First-principles data

## am-Al2O3 with a surface F concentration of 7.2 at./nm², C atom (bonded to H and 2 C; one of 3 alike) of intact adsorbed MgCp2, at a coverage of 0.90/nm²
r²SCAN on r²SCAN+rVV10 geometries results
remark: one small patch, and a learned potential made the glass; the surface is metastable, as it has a lower form; partly dissociated, with a bond stretched by over 18%; a bond of the surface opens
C Bader charge (ground state): -0.07 e
C Bader charge (core-hole state, incl. hole charge): -1.23 e
increase in the adsorbate's Bader electron population with the core hole (an overestimate of the charge transfer): 0.10
peak-to-peak variation of the initial-state carbon 1s shift among like atoms: 0.38 eV

## monolayer of SnS-type Pb2STe whose upper sublayer holds Pb and S and whose lower sublayer holds Pb and Te, nonpolar reference, fully relaxed
r²SCAN+rVV10 results
remark: not checked against measurements
E − E_polar: 53.53 meV per 4-atom cell

## As2GaIn, recoiling In atom, CuAu-type ordered zincblende, As_4 first-neighbour shell, 144 atoms, T = 0 K, direction about 3° from [111] and 2° to the closest bond, passing 0.1 Å from the As atom 2.6 Å ahead, one MD run with a 10.9 eV recoil
r²SCAN molecular dynamics results
PKA kinetic energy at t = 834.62 fs: 0.09 eV

## hexagonal gallium(III) nitride, P_N–Fe_Ga, charge +1, spin 2, about C3v symmetry, nucleus: Ga with 4 N at 1.94 to 1.96 Å, 3.24 Å from the atom with the most spin, mean of 6 alike
HSE06 results
remark: may be spin-contaminated; the isotropic part lacks core polarization
⁶⁹Ga isotropic hyperfine coupling: 10.2 MHz
Ga-69 dipolar hyperfine constant A_dip (A∥ = A_iso + 2A_dip): 1.48 MHz

## 3-atom Rh cluster on the bare m-WO3(001) surface, most stable configuration found, no reaction with the surface
r²SCAN+rVV10 results
remark: this method missed its lab check; the flat form isn't level
energy per atom to break the cluster up completely into isolated adatoms on the surface: -0.03 eV
ΔE per atom relative to bulk metal: 2.33 eV
mean adsorption energy per atom relative to free atoms (positive = exothermic): 3.46 eV

## BN (space group F-43m), C on N's site, net spin 1 μB at charge 0 and 0 μB at charge -1
DD-r²SCAN results
remark: such values missed their lab check
effective phonon energy ħΩ in charge state 0, along the 0/-1 configuration coordinate: 109 meV
reorganization energy in charge state -1, from the optimized geometry of charge state 0: 1.04 eV
S (q = -1, from the q = 0 geometry): 7.2
effective phonon energy ħΩ in charge state -1, along the 0/-1 configuration coordinate: 143 meV
0 K emission peak width (FWHM) for capture of a CBM electron by the 0 charge state: 0.90 eV

## single Rh-for-Si substitution 0.3 Å under the mixed Ni–Si termination of NiSi(111), rhodium atom shifts off its nominal site on relaxing, crystal axes b < a < c
RPBE on rescaled rev-vdW-DF2 geometries results
remark: the same calculation in rev-vdW-DF2 missed its lab check on pure metals; a host atom moved far off its site
E_sub (Rh replacing Si, solid Rh and Si as references): 0.49 eV
segregation energy E_seg with respect to the same type of site at a depth of 4.9 Å (negative if this site is favoured): -1.01 eV

## 3R-MoS2 (space group R3m), Cl on S's site, on the 3a site with 3 Mo neighbours at a mean 2.40 Å
DD-RSH-CAM results
remark: unreliable, as a larger cell changes the relaxation energy greatly; this method missed its lab check on levels
relaxation energy for hole capture in charge state 0: 0.19 eV

## hydroxylated monoclinic HfO2(-111), with 2.3 terminal OH and 2.3 bridging OH per nm², intact adsorbed Sn(NMe2)4, coverage 0.76 per nm²
r²SCAN on r²SCAN+rVV10 geometries results
remark: at best metastable, as a reacted form is lower
ΔVL on adsorption with respect to the adsorbate-free substrate: -0.35 eV

## clean Si(001)-2×1, band of the antisymmetric Ge-H stretch of GeH2 bonded to two Ge (one mode per cell) at the reacting site after the step Ge2H6(g) → Ge2H5* + H* (at neighbouring atoms of two dimers in one row (bare Si and bare Ge)), 2.4 nm² cell
PBEsol results
remark: not checked against measurements; the product may have lower forms
absolute IR intensity A per cell (E-field perpendicular to the surface): 0.5 km/mol

## β-Si3N4(0001) with 6.0 Cl and 6.0 NH per nm², etch step (*N)2(*NH)SiCl + HCl(g) → (*N)(*NH)SiCl2 + *NH (HCl breaking the Si-N back bond (to *N)), 1.50 nm² cell
r²SCAN+rVV10 results
remark: the saddle covers only a later part of the step; the saddle may be that of another motion
ZPE correction to the activation energy from the adsorbed state: 0.10 eV
zero-point correction to the barrier measured from the separated reactants: 0.12 eV

## stack of two identically oriented GaSe monolayers with a lateral offset midway between those of AbbA BccB and AbbA CaaC, +4% in-plane biaxial strain, sites labeled bottom to top, uppercase for anions and lowercase for cations
rev-vdW-DF2 results
remark: not checked against measurements; sensitive to the choice of valence shells
stacking energy relative to AbbA BccB: 18.45 meV per unit cell
perpendicular distance between facing atomic planes of neighbouring layers: 3.262 angstrom

## oxygen diffusion from below toward the Cu(100) surface, subsurface (up to 2.15 Å deep) → surface, most stable site of each, for the weakest-bound O at 5.1 atoms/nm² (3/cell), others still adsorbed
r²SCAN+rVV10 on rescaled rev-vdW-DF2 geometries results
remark: not checked against measurements
overall electronic energy barrier (w/o ZPVE): 0.51 eV

## O-deficient, Zn-doped monoclinic Hf0.5Zr0.5O2 (P21/c), 3.12% of cation sites holding Zn and 1.56% of O sites empty for charge neutrality, epitaxially strained to the (111) plane of the polar phase at -2% biaxial strain, in its own lowest-energy orientation, single Zr16Hf15ZnO63 SQS
r²SCAN+rVV10 results
remark: the monoclinic phase is strongly distorted
average biaxial film stress σf (compressive negative): -2.2 GPa

## W (space group Im-3m), ordered alloy with Pb on 1 of 16 W sites, neutral W15Pb cell of symmetry Pm-3m, in tension along [100], other stresses relaxed
PBEsol results
true tensile stress at 15% strain: 20.7 GPa
true tensile stress at 17.5% strain: 20.5 GPa
true tensile stress at 20% strain: 16.8 GPa

## a-SiOₓ (x = 1.5, Si44O66 model), reaction Si-O + NH3 → Si-NH2 + H-O of one molecule with one Si-O bond, before any molecule comes, for a single 1.63 Å bond picked because its product lies low, with 4 O on the attacked Si and 2 Si on the leaving O at 153° to the bond
r²SCAN+rVV10 results
remark: the glass is a bond-switching model
net charge on the attacked Si by Bader partitioning: 3.27 e
leaving O Bader charge: -1.64 e

## pristine (001) facet of C54-type TiSi2, O atom (bonded to Si and Ti of the surface) of reacted SO2 (split into 2 × O (on Si and Ti) and S (on Si and Ti)), at a coverage of 0.64/nm²
PBEsol ΔSCF on r²SCAN+rVV10 geometries results
remark: not checked against measurements; the thin slab distorts; the surface is metastable, as it has a lower form; other products may be lower
ΔBE(O 1s) vs. O bonded to S in SO2(g) (adsorbate-free surface work function Φ added): -5.99 eV

## wurtzite ZnO (space group P63mc), In on Zn's site next to a vacancy of O, net spin 0 μB at charge +3 and 1 μB at charge +2, in a metastable form at charge +3
r2SCAN results
remark: one charge is never the lowest (negative U); the pair isn't bound at some charges; one charge would lose its carrier to a band
total mass-weighted distortion ΔQ (+3/+2): 7.33 amu^½ Å
largest atomic displacement between the +3 and +2 charge states: 0.59 angstrom

## scandium-doped Hf0.5Zr0.5O2 in the polar Pca2_1 phase, Sc on 12.5% of cation sites with compensating V_O on 3.12% of O sites, epitaxially strained to the (001) plane of the polar phase at 0% biaxial strain, in its own lowest-energy orientation, single Hf14Zr14Sc4O62 SQS
PBEsol results
remark: not checked against measurements
energy difference from the polar Pca2_1 film, E − E_film(Pca2_1): 0.0 meV per formula unit

## osmium (Os) (space group P63/mmc, No. 194), Pt diffusing by the vacancy mechanism, on the Os sublattice, in a pair with one Os vacancy
optB86b-vdW on r²SCAN geometries results
remark: not checked against measurements
activation energy for migration within the (001) plane: 3.11 eV
upper bound on the migration barrier for three-dimensional diffusion: 3.29 eV
E_saddle,max (solute hops) − E_min (solute–vacancy pair): 2.41 eV
solute–vacancy binding enthalpy at 0 K (positive when the pair is bound): 0.39 eV

## iridium (Ir) (space group Fm-3m, No. 225), solute Mn on the (111) surface, close-packed B step (triangular riser) of the non-reconstructed (332) vicinal face, 12.5 Å terrace width, Mn line density 1 per 8.1 Å of step, reference state: Mn dopant in a topmost-layer Ir site midway across the terrace
r²SCAN+rVV10 on rescaled PBEsol geometries results
remark: not checked against measurements; a single point with large forces left, so relaxing it would change the energy
site energy for substitution of a step-edge Ir atom: -0.45 eV
substitutional site energy at a surface-layer Ir position at the step bottom: 0.30 eV
relative energy of the step-bound adatom configuration (additional Ir atom taken at the bulk energy per atom): -0.14 eV
E_site (solute adatom on the terrace, μ_Ir = E_bulk per atom): 0.55 eV

## Al7GaN8 (space group Cm, No. 8), Ca_Ga, atomically ordered alloy
r²SCAN with HSE06 band edges + a polaron self-interaction correction results
remark: the host's gap may be too narrow; this method missed its lab check
ε(0/-1) − Ev: 1.42 eV
Ec − ε(0/-1): 3.81 eV

## rutile stannic oxide (space group P42/mnm, No. 136), C_O, net spin moment: 0 μB for charge 0, 1 μB for charge -1
HISS results
remark: one charge is never the lowest (negative U); a lower electronic state was found
total mass-weighted distortion ΔQ (0/-1): 2.02 amu^½ Å
largest atomic displacement between the 0 and -1 charge states: 0.09 angstrom

## a-InGaZnO (In:Ga:Zn = 2:1:2), O atom (bonded to 2 Ga and 2 Zn; 3.02 Å from the defect) at interstitial H (charge +1; as a hydroxyl; nearest metals Ga at 2.4 Å, Zn at 2.4 Å, Ga at 2.9 Å, Zn at 3.0 Å and In at 3.3 Å)
LAK on r²SCAN geometries results
remark: such values missed their lab check; a learned potential made the glass
¹⁷O C_Q: -3.47 MHz

## SiH3SiH2 adsorbed on Si-terminated CoSi2(111) precovered with 2.7 Me-amd per nm², 1.49 nm² cell, Me-amd: N,N'-dimethylacetamidinate
RPBE//rev-vdW-DF2 results
remark: the same calculation in rev-vdW-DF2 missed its lab check on clean surfaces; the layer rearranges into a higher form than its reference, and a lower one may exist; a bond is so stretched that an adsorbate may be little more than its pieces; the layer has a lower arrangement that the search missed; the clean surface was searched harder than the layer; the clean surface's cell may differ in width
coverage-induced change in adsorption energy from the clean surface (positive if weaker): 1.28 eV

## (100) germanium substrate, originally bare with buckled dimers in a p(2×2) pattern, that has taken up 3.1 × 10¹⁴ O atoms cm⁻², recoil ejection of O from the surface, O sitting 0.13 Å below the top atom, 2-fold coordinated to substrate Ge, kicked straight out along the normal, lateral cell area 1.28 nm², 0 K
RPBE on r²SCAN geometries results
remark: the same calculation in r2SCAN missed its lab check on differences between elements' cohesive energies
unrelaxed binding energy of O (cost of removal as a neutral atom, all atoms fixed): 6.33 eV

## cleavage of SiH3CH3* into SiH2CH3* + H* on a NiSi2(111) slab terminated by Si and pre-covered by 1.7 PF3 per nm², simulation cell of 1.15 nm² in the surface plane
optB88-vdW//rev-vdW-DF2 results
remark: the same calculation in rev-vdW-DF2 missed its lab check on clean surfaces' barriers
forward activation barrier from the adsorbed reactant: 0.90 eV
transition-state energy referenced to the vapour-phase reactant: 0.48 eV
transition-state destabilization relative to the clean surface, both energies referenced to the gas (positive = less stable): 0.01 eV

## (111) SrF2 surface, reaction Sr(NH2)2* → Sr vacancy + Sr(NH2)2(g) at a top Sr atom (originally bonded to 7 F), lateral cell area of 1.29 nm²
HSE06-D3(BJ)//r²SCAN+rVV10 results
remark: not checked against measurements
etch product desorption energy: 6.07 eV

## F-doped anatase TiO2 (I41/amd) with 3.12% of the O sites substituted (1.8×10²¹ cm⁻³), periodic dopants in the neutral charge state, lattice vectors of the r2SCAN-relaxed undoped host, spin-orbit effects omitted
HSE06 on r²SCAN geometries results
remark: this method missed its lab check
Drude effective mass in the c direction of the dopant-free host with the same number of electrons in rigid bands: 10.8 mₑ
conductivity effective mass perpendicular to c (pristine host, rigid-band model, same electron density): 0.698 mₑ

## α-In2Se3-type GaInSe3 QL, atomic order Se-Ga-Se-In-Se (bottom first), reversed form, fourfold metal above, in the cell of the polar form with fourfold metal below
HSE06 on r²SCAN+rVV10 geometries results
remark: not checked against measurements
energy measured from that of the polar configuration: 417.80 meV per 5-atom cell
change in electrostatic potential from the vacuum below to the vacuum above: 1.188 V

## a-InGaZnO (In:Ga:Zn = 5:1:6), O atom (bonded to 2 In and 1 Ga; 3.90 Å from the defect) at interstitial H (charge -1; as H on metal; nearest metals In at 1.8 Å, Ga at 2.2 Å, Zn at 2.6 Å, Zn at 2.7 Å and Ga at 2.9 Å)
HSE06 on r²SCAN geometries results
remark: such values missed their lab check; a learned potential made the glass; usually not the lowest form at this charge
¹⁷O C_Q: 5.31 MHz

## monoclinic zirconium dioxide, Ta_Zr–La_Zr, charge +1, spin 1/2, about C1 symmetry, nucleus: Zr with 7 O at 2.01 to 2.38 Å, 2.22 Å from the atom with the most spin
PBEsol on HSE06 geometries results
remark: a lower, rearranged state exists
Voronoi spin population of the atom: 0.001 electrons